Computed values

Q: What does r²SCAN-L give for a phosphorus-for-tellurium substitution (P_Te) (site 2 of 3) in a sheet of Hf₂TaS₃Te₃ (1 in every 9 substituted)?
A: The work function is 4.75 eV.

Task: estimate the HSE06 hybrid DFT result for the (10-10) surface of MnPdS2 in R-3m (5.4 Å film) (remark: doubtful).
Answer: work function 5.56 eV

Q: What does DFT (PBEsol) give for the (11-20) facet of rhombohedral SrIrCuZn in R3m (4.3 Å thin film)?
A: The work function is 3.81 eV.

Q: What does r2SCAN meta-GGA give for a (001) slab of ScHfAg (~12 Å thick ({001} of the parent tetragonal lattice))?
A: The work function is 3.77 eV.

Q: What does r2SCAN meta-GGA give for the (11-20) surface of NiCu3Al in R3m (6.5 Å film)?
A: The work function is 4.43 eV.

Task: estimate the MS1 result for the (11-20) facet of trigonal InSn₂Te₃ in P-3m1 (6.6 Å thin film).
Answer: work function 4.40 eV

Task: estimate the SOGGA result for the (101) surface of V2Pt3Zn in P4/mmm (10.6 Å film).
Answer: work function 4.41 eV

Task: estimate the DFT (PBEsol) result for the (11-20) facet of rhombohedral Mo₂O₃ (molybdenum sesquioxide) in R-3c (9.3 Å thin film).
Answer: work function 4.18 eV

Task: estimate the r2SCAN meta-GGA result for the (10-10) facet of hexagonal Nb₃CN₂ in P-62m (13.3 Å thin film).
Answer: work function 4.01 eV

Task: estimate the HSE06 hybrid DFT result for the (110) facet of tetragonal Pd₅Ag₄Zn in P4/mmm (8.0 Å thin film).
Answer: work function 4.62 eV

Task: estimate the HISS result for the (010) surface of Zr5In in Cmmm (6.8 Å film).
Answer: work function 3.61 eV

Task: estimate the DFT (PBEsol) result for a (100) film of Ta5Ga3 (about 10 Å thick, with Al for the outermost Ga).
Answer: work function 4.34 eV

Q: What does HSE06 hybrid DFT give for the (100) surface of CaPdAuGa2 in P4/nmm (6.3 Å film)?
A: The work function is 3.65 eV.

Q: What does DFT (PBEsol) give for the (10-10) facet of hexagonal Hf₂AlB₆ in P6/mmm (9.2 Å thin film)?
A: The work function is 4.34 eV.

Task: estimate the DFT (PBEsol) result for the (001) facet of monoclinic ScIrGa₂ in P2₁/m (4.8 Å thin film).
Answer: work function 4.08 eV

Task: estimate the DFT (PBEsol) result for the (010) facet of orthorhombic UCoGe in Pnma (6.5 Å thin film).
Answer: work function 3.71 eV

Task: estimate the HSE06 hybrid DFT result for the (110) facet of tetragonal ScAg₈ in I4/mmm (12.2 Å thin film).
Answer: work function 3.97 eV

Q: What does HSE06 hybrid DFT give for the (001) surface of AuAl in P4/nmm (10.5 Å film) (remark: doubtful)?
A: The work function is 4.16 eV.

Task: estimate the DFT-LDA result for the (010) facet of monoclinic Sc₆Ge₂PTe₃ in C2/m (17.7 Å thin film).
Answer: work function 4.20 eV

Q: What does SG4 give for the (010) facet of orthorhombic Ca₆Zn₅Ga in Cmmm (15.3 Å thin film)?
A: The work function is 3.00 eV.

Q: What does HSE06 hybrid DFT give for the (001) facet of orthorhombic CrGe₂ in Pnma (8.2 Å thin film) (remark: doubtful)?
A: The work function is 4.02 eV.

Task: estimate the r2SCAN meta-GGA result for the (010) facet of monoclinic Ag₅BiTe₆ in C2/m (6.2 Å thin film).
Answer: work function 4.87 eV

Q: What does MVS give for the (110) facet of tetragonal PdAg₈ in I4/mmm (12.1 Å thin film)?
A: The work function is 4.12 eV.

Task: estimate the AM05 result for the (100) facet of tetragonal Ga₄NPAs₂ in I-42m (8.0 Å thin film).
Answer: work function 4.34 eV